At the the Bethe-Salpeter equation for an X-ray absorption spectrum (on r²SCAN's bands) level, hexagonal AlCFO3 (No. 174) shows a cross-section at the first peak of the C K edge by the Bethe-Salpeter equation of 9.10 Mb.
According to the Bethe-Salpeter equation for an X-ray absorption spectrum (on r²SCAN's bands), orthorhombic CHOF3 (No. 36) has a cross-section at the first peak of the C K edge by the Bethe-Salpeter equation of 23.2 Mb.
At the the Bethe-Salpeter equation for an X-ray absorption spectrum (on r²SCAN's bands) level, triclinic CH2O2F2·HF (No. 2) shows a cross-section at the first peak of the C K edge by the Bethe-Salpeter equation of 11.9 Mb.
According to the Bethe-Salpeter equation for an X-ray absorption spectrum (on r²SCAN's bands), monoclinic AsCF7O (No. 14) has a cross-section at the first peak of the C K edge by the Bethe-Salpeter equation of 9.80 Mb.